When Na2CeMnO4 (space group I-4m2) is calculated with r2SCAN+U, the volume per atom is 12.8 Å³ per atom. We ran r2SCAN meta-GGA on Hf₂Ag(107) (space group I4/mmm) and found that its vacuum work function is 3.88 eV. We ran r2SCAN+rVV10 on Cu₃GeO₄ (space group Pmn2₁) and found that its volume per atom is 11.3 Å³ per atom. We ran r2SCAN meta-GGA on SnGe₄O₉ (space group C2) and found that its formation energy per atom is -1.69 eV atom⁻¹. We ran r2SCAN meta-GGA on ScHf₃C₃N(100) (space group I4mm) and found that its surface formation energy is 1.71 J/m^2. When SnGe2Si (space group I-42d) is calculated with r2SCAN meta-GGA, the volume per atom is 24.6 Å³ per atom. When Li₂Mn₃O₇ (space group P-1) is calculated with r2SCAN meta-GGA, the formation energy per atom is -2.13 eV atom⁻¹. When lutetium triiodide (space group P6₃/mmc) is calculated with r2SCAN+rVV10, the volume per atom is 46.8 Å³ per atom.